Calculated properties

amorphous Al2O3 with 7.2 OH per nm², surface Al atom (bonded to 4 O, and to O of the adsorbate; 1.8 Å below the adsorbate-free surface's top heavy atom) beside reacted MeSO3H (split into CH3O3S (on Al) and H (on O)), coverage 0.90 per nm² | PBEsol ΔSCF on r²SCAN+rVV10 geometries (remark: its lab check passed, but had no case like this; one small patch, and a learned potential made the glass; the surface is metastable, as it has a lower form; its calibration, in a metal, may not carry over; other products may be lower) | Al 2p3/2 binding energy (referenced to the vacuum level of the adsorbate-free surface, calibrated to one measured line): 79.46 eV